DFT results

rev-vdW-DF2 gives Cu(P(CH3)3)(acac) adsorbed on Al-terminated θ-CuAl2(001) precovered with 5.5 CH3 per nm² (1.83 nm² cell, acac: acetylacetonate) (remark: the surface itself rearranges; the layer rearranges into a higher form than its reference, and a lower one may exist; it may split as it lands) a shortest interfacial Cu–Al bond, adsorbate Cu to surface Al of 2.42 Å, a shortest interfacial O–Al bond, adsorbate O to surface Al of 1.84 Å, a shortest interfacial C–Al bond, adsorbate C to surface Al of 2.11 Å, a maximum C–C bond distance in the adsorbate of 1.52 Å, a Cu-O bond length of the adsorbed species of 2.15 Å and a longest C-O bond length in the adsorbate of 1.52 Å.